First-principles data

r2SCAN gives substitutional Re on the Pt site in PtCu3 (Pm-3m) (1 out of 8) a DOS within ~0.4 eV of E_F of 0.517 states/eV per atom.